DFT results

At the r2SCAN on r2SCAN+rVV10 geometries level, a surface Hf atom (bonded to 6 O and H; 1.6 Å below the adsorbate-free surface's top heavy atom; one of 2 alike) beside intact adsorbed Si2H6 on hydroxylated m-HfO₂(-111) with terminal and bridging OH coverages of 2.3 and 2.3 nm⁻² (adsorbate coverage of 0.76 per nm²) shows a Bader effective charge of hafnium in the ground state of 2.60 e and a Bader charge of Hf with the core hole (hole charge included) of 2.69 e.